We ran HSE06-D3(BJ)//r²SCAN+rVV10 on the reaction Ti* + 4 F* + 4 SiCl4(g) → Ti vacancy + TiCl4(g) + 4 SiFCl3(g) at a top Ti atom (originally bonded to 4 O and 2 F) on fluorinated anatase TiO2(101), with 10.3 F per nm² (1.16 nm² cell) (remark: r2SCAN+rVV10 missed its lab check on which materials etch) and found that its net reaction energy per atom removed is 2.55 eV.